First-principles data

Task: estimate the transition-state theory on r2SCAN+rVV10 result for the reaction Si-Si + HBr → Si-Br + H-Si of one molecule with one Si-Si bond in hydrogenated amorphous silicon carbide (SiC:H) with 42% H (modelled as Si40C44H60) (at one 2.39 Å bond picked as typical, with the attacked Si bonded to 1 H, 2 C and 1 Si, and the leaving Si to 2 C and 2 Si at angles of 95°, 115° and 130° to the bond) (remark: not checked against measurements; the glass is a bond-switching model; the highest of 2 saddles; no tunnelling or back reaction).
Answer: pre-exponential factor including the ZPE term at 900 °C (log10 of the value in s⁻¹) 13.1

Q: What does transition-state theory on r2SCAN+rVV10 give for the reaction Ge-Se + HCl → Ge-Cl + H-Se of one molecule with one Ge-Se bond in a-GeSe₂ (one bond chosen as representative, 2.38 Å long, coordination 4 Se at the attacked Ge and 2 Ge at the leaving Se, angle at that Se 80°) (remark: not checked against measurements; a learned potential made the glass; the highest of 2 saddles; no tunnelling or back reaction)?
A: The pre-exponential factor including the ZPE term at 25 °C (log10 of the value in s⁻¹) is 12.4, the log10 of the first-order rate constant in s⁻¹ at 400 °C for a molecule adjacent to the bond is 3.0, the log10 per-bond rate (s⁻¹, equilibrated with 1 bar of gas, 400 °C) is -0.4, the pre-exponential factor including the ZPE term at 400 °C (log10 of the value in s⁻¹) is 12.0, the log10 of the first-order rate constant in s⁻¹ at 900 °C for a molecule adjacent to the bond is 6.7 and the log10 per-bond rate (s⁻¹, equilibrated with 1 bar of gas, 900 °C) is 2.3.

Q: What does transition-state theory on r2SCAN+rVV10 give for the reaction Se-Se + HCl → Se-Cl + H-Se of one molecule with one Se-Se bond in amorphous As2Se3 (at one 2.33 Å bond picked as typical, with the attacked Se bonded to 1 Se and 1 As, and the leaving Se to 1 Se and 1 As at an angle of 108° to the bond) (remark: not checked against measurements; a learned potential made the glass; the highest of 2 saddles; a higher saddle may lie on the way; no tunnelling or back reaction)?
A: The pre-exponential factor including the ZPE term at 900 °C (log10 of the value in s⁻¹) is 12.6.